Simulation summary

formula; system; theory; remark; VBM depth below vacuum [eV]
WSSe; sheet, -0.75% biaxial strain in its plane; GGA-PBE; doubtful; 5.74
GaSe (gallium selenide); nanosheet; LDA; -; 5.94